{"compound": "magnesium cadmium zinc oxide (MgCdZnO3)", "space_group": "C2/m", "method": "PBEsol", "enthalpy of mixing ΔH_mix from the C2/m end members Mg2ZnO3 and Cd2ZnO3 [meV per atom]": 43.74}